First-principles data

[rev-vdW-DF2] reaction Rh(CH2CHCH2)(CO)2* + H* → Rh(CO)2* + CH3CHCH2* on the Al/Rh-terminated RhAl(110) surface (remark: the saddle is only one stage's, and another may be higher; DFT didn't follow the whole path): stretched Rh-C bond length in the TS geometry (bond breaking) = 2.26 angstrom, r(C···H) of the newly forming bond in the transition structure = 1.65 angstrom, abs(ν_imag) at the TS, rigid slab = 934 1/cm, net adsorbate charge at the transition state from Bader analysis = -1.18 e, zero-point energy contribution to the forward activation barrier = -0.03 eV
[rev-vdW-DF2] elementary step Rh(C2H4)F5* + * → RhF5* + C2H4* on Rh(111): stretched Rh-C bond length in the TS geometry (bond breaking) = 3.01 angstrom, abs(ν_imag) at the TS, rigid slab = 126 1/cm, net adsorbate charge at the transition state from Bader analysis = -1.09 e, zero-point energy contribution to the forward activation barrier = -0.11 eV